Crystal & Symmetry & Case & Theory & Remark & Result \\
\hline
amorphous In-Ga-Zn oxide (In:Ga:Zn = 3:1:2) & - & O atom (bonded to 3 In; 3.33 Å from the defect) at interstitial H (charge +1; as a hydroxyl; nearest metals In at 2.6 Å, In at 2.7 Å, Ga at 2.9 Å, In at 3.0 Å and Ga at 3.1 Å) & r2SCAN & not checked against measurements; a learned potential made the glass; without the cell's charged background, about 0.2 eV higher per unit of positive charge; with the core hole its sign may differ & initial-state chemical shift of the O 1s binding energy from its mean in the defect-free film 0.30 eV; O 1s binding energy shift without final-state effects, relative to the same atom in the absence of the defect 0.06 eV \\
CH3CH(C)OH(ads) → CH3CHC(ads) + OH(ads) on Co(0001) & - & - & RPBE//rev-vdW-DF2 & not checked against measurements & reaction energy relative to isolated adsorbed species, without coadsorbate interactions -0.44 eV \\
cleavage of hydrogen from surface-bound CH2CCHC, with CHCCHC and H both staying adsorbed, on θ-CuAl2(001) terminated by aluminum & - & - & harmonic transition-state theory on RPBE//rev-vdW-DF2 & the surface itself rearranges & log10 k_fwd (s⁻¹) at 200 °C 1.3; log10 k_fwd (s⁻¹) at 300 °C 3.4; log10 k_fwd (s⁻¹) at 400 °C 4.9; log10 k_b (s⁻¹ per site, unit coverages) at 300 °C 9.5 \\
short-circuited Ag(111)/Pca2_1-HfO2(001)/Ag(111) heterostructure & - & 8-cation-layer monodomain film, abrupt interfaces, face-centered cubic silver strained to match, cubic fluorite as the polarization reference & r2SCAN+rVV10 & this method missed its lab check; includes any change in the interface's bonding & ferroelectric modulation of the electron barrier height (polarisation away from minus towards the electrode) 0.35 eV; ferroelectric modulation of the electron barrier height after scaling to a thick film (polarisation away from minus towards the electrode) 0.36 eV; effective screening length 0.029 Å \\
gas-phase reaction [InH2Me]2 → 2 InH2Me & - & - & ωB97M-V//PBE0-D3(BJ) & not checked against measurements & dissociation enthalpy ΔH at 298 K 92.1 kJ mol⁻¹; ΔG_r at 298 K and 1 bar 41 kJ mol⁻¹; ΔG_r at 500 K and 1 bar 5 kJ mol⁻¹; ΔG_r at 700 K and 1 bar -31 kJ mol⁻¹ \\
third transition state in the aqueous cleavage of the Hf-N bond of Hf(NH2)3-NHHf(NH2)3 (a cluster model of a nitrogen-rich nitride of Hf) by H2O2 (keeping its O-O bond) & - & 3 further explicit waters, etchant at 1 mol/L, a path on which the metal first binds the new group; at this point: Hf-N breaks & ωB97M-V/SMD//B3LYP-D4 & - & WBI(Hf–N_leaving) 0.08; intrinsic atomic orbital (IAO) charge on the Hf center 1.60 e; partial charge on the leaving nitrogen from intrinsic atomic orbital analysis -0.99 e \\
Si2N2O in the amorphous state & - & reaction Si-O + HCl → Si-Cl + H-O of one molecule with one Si-O bond, for cleavage of one 1.63 Å bond chosen for its low transition- and final-state energies, with attack on Si bound to 3 O and 1 N, the leaving O bridging 2 Si at 120° & PBE0-D3(BJ) on r2SCAN+rVV10 geometries & the same calculation in r2SCAN+rVV10 missed its lab check on reaction energies; a learned potential made the glass; the attacked bond doesn't fully break & ΔE_r with respect to the isolated gas molecule and the empty glass host (exothermic if < 0) -0.40 eV \\
the third transition state in the aqueous cleavage of the Hf-O bond of Hf(OH)3-OSi(OH)3 (a cluster model of a silicate of Hf) by H3PO4 & - & 3 further explicit waters, etchant at 1 mol/L, a path on which the metal first binds the new group; at this point: Hf-O breaks & B3LYP-D4/C-PCM & - & r(Hf–O_leaving) 3.179 Å; absolute value of the imaginary frequency 74 cm-1 \\
clean wurtzite ZnO(10-10) surface & - & reaction Zn* + 2 HCl(g) + en(g) → Zn vacancy holding 2 H + ZnCl2(en)(g) (en = ethylenediamine) at a top Zn atom (originally bonded to 3 O), 1.34 nm² supercell & ωB97M-V//r2SCAN+rVV10 & not checked against measurements & net reaction energy per atom removed -2.95 eV \\
amorphous InGaZnO4 (cooled at 3 K/ps) & - & Zn atom (bonded to 4 O at 1.95 to 2.06 Å), defect-free, quenched sample 5 & LAK on r2SCAN geometries & such values missed their lab check; a learned potential made the glass; the sign means little, as η is near 1 & ⁶⁷Zn quadrupole coupling C_Q (eQV_zz/h) 13.8 MHz \\
CCHCHC(a) → 2 CHC(a) over Ni(111) & - & - & harmonic transition-state theory on optB88-vdW//rev-vdW-DF2 & the same calculation in rev-vdW-DF2 missed its lab check on barriers & log10 k_fwd (s⁻¹) at 200 °C -1.1; log10 k_fwd (s⁻¹) at 300 °C 1.4; log10 k_fwd (s⁻¹) at 400 °C 3.3; log10 k_b (s⁻¹ per site, unit coverages) at 300 °C 3.1 \\
silicon-containing Σ = 3 (111)[1-10] symmetrical tilt (coherent twin) boundary in face-centred cubic Ir & - & solute in place of Ir, solute density per area 3.12 nm⁻² & r2SCAN & - & minimum Si-Ir distance 2.66 Å; Bader charge of the Si solute 1.00 e; grain boundary expansion relative to the clean boundary, measured along the boundary normal -0.03 Å \\
amorphous Hf2Si2O5N2 & - & reaction Hf-N + H2O → Hf-OH + H-N of one molecule with one Hf-N bond, at one 2.17 Å bond picked as typical, with the attacked Hf bonded to 3 N and 5 O, and the leaving N to 1 Si and 3 Hf at angles of 90°, 109° and 125° to the bond & PBE0-D3(BJ) on r2SCAN+rVV10 geometries & a learned potential made the glass; the attacked bond doesn't fully break; a higher saddle may lie on the way & theoretical Γ-point band gap of the cell at the transition state 5.02 eV \\
Si3H8/MoSi2(110) (tetragonal phase, Mo/Si-terminated) & - & - & optB88-vdW//rev-vdW-DF2 & the same calculation in rev-vdW-DF2 missed its lab check on binding energies; an adsorbate has partly split & ΔG_ads (harmonic approximation, 200 °C, 10 Pa) -1.41 eV; ΔG_ads (harmonic approximation, 300 °C, 10 Pa) -1.10 eV; ΔG_ads (harmonic approximation, 400 °C, 10 Pa) -0.79 eV \\
gas-phase ion-pair formation e⁻ + Ru(iPrCp) → Ru⁺ + iPrCp⁻ + e⁻ & - & - & r2SCAN-D4//ωB97X-D3(BJ) & not checked against measurements; an atom's spin-orbit lowering may be too small & thermochemical threshold E_th(0 K) 9.00 eV \\
bare anatase TiO2(101) & - & ligand transfer O* + Hhfac → O-H* + hfac*, which hands hfac to a top Ti atom (originally bonded to 5 O), 1.55 nm² cell & rev-vdW-DF2//r2SCAN+rVV10 & not checked against measurements & activation barrier relative to the adsorbed state 0.04 eV; ΔE_TS (relative to the separated reactants) -0.75 eV; activation energy of the reverse reaction 0.11 eV; effective activation energy E_a,eff (largest uphill climb from any state to a later one) 0.04 eV \\
adsorbate-free CoSi2(111) cut to expose an intact Si-Co-Si sandwich layer & - & Al atom (in C2H5Al; bonded to C, and to 3 Si and 3 Co of the surface) of reacted AlEt3 (split into C2H5Al (on Co and Si) and 2 × C2H5 (on Si)), surface coverage 0.91 nm⁻² & r2SCAN ΔSCF on r2SCAN+rVV10 geometries & not checked against measurements; other products may be lower & core-level Al 2p3/2 binding-energy shift (relative to Al bonded to 3 C in gaseous AlEt3, after adding the adsorbate-free surface's work function) -1.11 eV; initial-state part of the Al 2p3/2 shift (relative to Al bonded to 3 C in gaseous AlEt3, after adding the adsorbate-free surface's work function) 1.91 eV; final-state (screening) part of the Al 2p3/2 shift (relative to Al bonded to 3 C in gaseous AlEt3, after adding the adsorbate-free surface's work function) -3.02 eV \\
bare GaAs(110) & - & surface As atom (bonded to H and 3 Ga; 0.4 Å below the adsorbate-free surface's top heavy atom) beside reacted HBr (split into Br (on Ga) and H (on As)), coverage 0.74 per nm² & r2SCAN ΔSCF on r2SCAN+rVV10 geometries & its lab check passed, but had no case like this; other products may be lower & binding energy offset of the arsenic 3d5/2 photoemission peak from the substrate's own peak 0.82 eV; As 3d5/2 BE shift from the substrate line (initial-state part only) 0.47 eV; As 3d5/2 XPS shift due to final-state effects, measured from the substrate's own peak 0.35 eV \\
BaSe3Ta & P63/mmc, No. 194 & r2SCAN lattice parameters and atomic positions & r2SCAN+SOC + Boltzmann transport with a constant mean free path & the same calculation in r2SCAN missed its lab check; without dispersion, so weakly bound layers or chains may lie too far apart; so anisotropic that a polycrystal's value can lie far from the mean & Hall carrier density at 295 K from the absolute value of the average Hall coefficient 0.241 ×10²² cm⁻³; Hall mobility per nanometre of carrier mean free path (T = 295 K) 4.95 cm²/(V s) \\
diffusion of subsurface B toward the Al/Sc-terminated Al3Sc(111) surface & - & 1.1 boron atoms per square nanometer, reaching the best surface site from the best buried site no deeper than 2.15 Å & RPBE + harmonic transition-state theory on rescaled rev-vdW-DF2 geometries and vibrations & not checked against measurements; a host atom moved far off its site & decadic logarithm of the 200 °C rate coefficient in s⁻¹ 4.7; decadic logarithm of the 300 °C rate coefficient in s⁻¹ 6.2; decadic logarithm of the 400 °C rate coefficient in s⁻¹ 7.3 \\
elementary step cyclo[C(C(C)(CH2))CCHC(CH2)CHCH]* -> cyclo[C(C(C)(CH2))CCC(CH2)CHCH]* + H* on the Ru(10-15) surface & - & - & rev-vdW-DF2 & not checked against measurements & reaction energy relative to isolated adsorbed species, without coadsorbate interactions -0.21 eV \\
gas-phase dissociation MoMeF4 → MoMeF3 + F & - & - & r2SCAN-D4//ωB97X-D3(BJ) & not checked against measurements & dissociation energy at 0 K 4.38 eV \\
Cl substituting for W at the coincidence interface of tetragonal WSi2(110) with Si-terminated 3C-SiC(111) & - & preferred site, area per solute 0.71 nm², surface cell ratio 4:9, relative rotation 0.2°, residual SiC strain -1.7% / -2.5% & r2SCAN & an idealized interface, with no sites tried inside the SiC & r_min(Cl–Si) measured from the solute 2.19 Å; r_min(Cl–C) measured from the solute 2.85 Å; Bader charge of the Cl solute -0.95 e; magnetic moment of the Cl solute (Hirshfeld) 0.00 μ_B; Voronoi atomic volume of segregated Cl 16.3 Å³ \\
1T-HfS2 & - & Y replacing Hf (Y_Hf) & HSE06 & - & nearest-neighbour Y–S distance, charge state -1 2.66 Å; off-centre displacement of the Y atom at charge -1 0.00 Å \\
alpha-quartz O2Si & - & complex formed by F replacing O and a Si vacancy defect (F_O–Vac_Si), charge -3, atom: F with 1 Si at 1.58 Å, part of the defect & r2SCAN & - & ground-state partial charge on fluorine from Bader analysis -0.84 e \\
antiparallel PtSe2 bilayer undergoing an interlayer translation from the AbC AcB to the AbC BaC registry & - & stacking listed bottom to top, anions in uppercase & rev-vdW-DF2 & not checked against measurements; sensitive to the choice of valence shells & formation energy of a shear domain wall within the FK model 0.922 eV/nm; tensile domain-wall energy per unit length in the FK model 1.535 eV/nm; Frenkel–Kontorova soliton width for a tensile wall 4.49 nm \\
an isolated pair of neutral P and Pd atoms & - & lowest electronic state found, spin-unrestricted & scalar-relativistic r2SCAN & - & ⟨S²⟩(R = 1.2 Å) 3.76; ⟨S²⟩(R = 1.3 Å) 3.76; ⟨S²⟩(R = 1.4 Å) 3.76; ⟨S²⟩(R = 1.5 Å) 3.76; ⟨S²⟩(R = 1.6 Å) 3.76; ⟨S²⟩(R = 1.8 Å) 3.76 \\
HfHCl3⁻(g) → HfHCl2⁻(g) + Cl(g) & - & - & ωB97M-V//ωB97X-D3(BJ) & not checked against measurements & 0 K dissociation energy 5.36 eV \\
tetragonal polymorph of Hf0.5Zr0.5O2 (P42/nmc) with 6.25% of its cation sites taken by La and 6.25% by Ta & - & lattice-matched to the polar phase's (001) plane under 0% biaxial strain, own minimum-energy orientation, cation disorder from a single Hf14Zr14La2Ta2O64 SQS & r2SCAN+rVV10 & the tetragonal cell is distorted, and is tetragonal only on average & ECN of Ta 5.2; average bond distance of Ta to its bonded neighbors 1.967 Å; ECN of O 3.1; average bond distance of O to its bonded neighbors 2.131 Å \\
wurtzite GaN with hafnium substituted on 12.5% of cation sites and a compensating cation-vacancy concentration of 4.17% of cation sites & - & zero stress, single Ga40Hf6N48 SQS, monodomain state & r2SCAN & not checked against measurements & elastic modulus C11 303 GPa; elastic modulus C12 129 GPa; elastic modulus C13 100 GPa; elastic modulus C33 292 GPa; elastic modulus C44 84 GPa \\
gaseous RhCp(C2H4)2 & - & name: (cyclopentadienyl)bis(ethylene)rhodium & ωB97M-V//ωB97X-D3(BJ) & - & C 2p contribution to the orbital from which the electron is removed in vertical ionisation 73 %; Rh 4d contribution to the orbital from which the electron is removed in vertical ionisation 23 %; √⟨r²⟩ of the orbital emptied upon vertical ionization 2.1 Å \\
amorphous InGaO_x (In/Ga = 1/2) & - & Ga atom (bonded to 5 O; 3.84 Å from the defect) at an O vacancy (charge 0; the missing O was bonded to 1 In and 2 Ga; nearest metals Ga at 1.6 Å, Ga at 1.7 Å, In at 2.2 Å, In at 3.3 Å and Ga at 3.5 Å) & LAK on r2SCAN geometries & such values missed their lab check; a learned potential made the glass & ⁷¹Ga C_Q 18.4 MHz \\